We ran HSE06 with spin-orbit coupling on Cs2LiNbSe4 [C2] and found that its overall uniaxial spin fraction at the conduction band minimum in HSE06 is 56 %, its valley splitting Δv of the valence band edge at the HSE06 level is 8 meV and its HSE06 lowest direct band gap minus fundamental band gap, both including spin–orbit coupling is 0.01 eV.